Calculated properties

formula; symmetry; functional; result
Tl2Sr3Cl8; C2/m; HSE06; "calculated minimum direct energy gap 5.52 eV; calculated SOC-corrected band gap 5.05 eV; calculated smallest direct gap including spin–orbit coupling (SOC) 5.22 eV"
Cu2V3; I4/mmm, tetragonal; r²SCAN; "real part of the dielectric function at 633 nm 4.1; optical dielectric constant (imaginary part, 633 nm) 29"
AgCa2N; R3m, rhombohedral; r²SCAN; "interband contribution to ε2 at 0.5 eV 20; interband contribution to ε2 at 0.75 eV 36; interband contribution to ε2 at 1 eV 39; interband contribution to ε2 at 1.25 eV 13; interband contribution to ε2 at 1.5 eV 5.8; interband contribution to ε2 at 2 eV 5.6"
Nb3Cu; P4/nmm; r²SCAN; ΔEf 0.03 eV per atom